Calculations on LuAlBr4Cl2 [C2, no. 5] with r2SCAN+D3(BJ) yield an energy of formation of -1.97 eV/atom.
Calculations on YScNb2O8 [P2, no. 3] with GGA-PBEsol yield an energy of formation of -3.18 eV/atom.